Computed values

crystal & space group & case & theory & remark & activation volume for migration (positive when the barrier increases with pressure) [Å3] & ∂Em/∂ε_biax in the (001) plane, tensile strain positive [meV/%] & strain derivative of the migration barrier for uniaxial stress along [100] (tensile strain positive) [meV/%] \\
\hline
θ-Al2O3 & C2/m & S migration by the vacancy mechanism, path: the lowest for long-range travel along one line, on O's site, paired with a vacancy of O, charge +2 & HSE06 & a rival form or path lies close; not checked against measurements & -4.4 & 205 & 232 \\